DFT results

Formula; Space group; Case; Theory; VBM depth below vacuum [eV]
(010)-oriented CoAuC2Se2 surface; Pc, #7; film thickness 5.6 Å; r²SCAN+rVV10; 4.75